Simulation summary

With SevenNet-l3i5 (machine-learned potential), we obtain for Th2S3-type Ti₂O₃ an energy of formation of -2.85 eV per atom. Measurements on Ti2O3 (R-3c) find a formation enthalpy of -1520 kJ/mol (298 K).
Calculations on GeSb2Te4 in R3m with MACE-MPA-0 (machine-learned potential) (remark: doubtful: it includes the strain energy of another functional's geometry) yield an energy of formation of -0.14 eV per atom. Measurements on GeSb2Te4 (layered tetradymite-like, R-3m) find a formation enthalpy of -79.14 kJ/mol (298 K, silver-saturated, extrapolated from 455-505 K, EMF of galvanic cells).
Calculations on LaYTe₆ in Amm2 with PBE+D3(BJ) yield an energy of formation of -1.03 eV per atom.
With DFT (PBEsol), we obtain for CoRhAg2Cu4 in P4/nmm an energy of formation of 0.23 eV per atom.